Simulation summary

orthorhombic TiSiO4 [No. 65] by r2SCAN (remark: doubtful: two programs disagree under PBEsol) => orientation-averaged phonon thermal conductivity at 300 K 28.51 W/m·K, average lattice thermal conductivity of the isotopically pure crystal at 300 K 28.78 W/m·K